At the DFT-r2SCAN level, rhombohedral lead tin telluride (Pb6SnTe7) (R-3m) (remark: without LO-TO splitting) shows a highest optical phonon frequency at Γ of 126 1/cm. According to PET-OMat-S (machine-learned potential), tetragonal Nb5Mo3 intermetallic (P4/mmm) (6 GPa) (remark: without LO-TO splitting) has a highest optical phonon frequency at Γ of 259 1/cm. At the DFT-r2SCAN level, rhombohedral Sb3Ga2N4As (R3m) (remark: without LO-TO splitting) shows a highest optical phonon frequency at Γ of 702 1/cm. At the SevenNet-l3i5 (machine-learned potential) level, Na5PS (P4/mmm) (remark: without LO-TO splitting) shows a highest optical phonon frequency at Γ of 218 1/cm.